Computed values

compound & symmetry & theory & mean phonon frequency [cm-1] & equivalent Debye temperature for the first phonon frequency moment [K] & maximum phonon gap width Δω$_{max}$ [cm-1] & ZPE [meV atom⁻¹] & constant-volume specific heat capacity at 298 K [kJ/(kg K)] \\
\hline
rhombohedral Ba$_4$Ir$_3$NbO$_{12}$ & R$\bar{3}$m & r2SCAN & 313 & 601 & 74 & 58.2 & 0.283 \\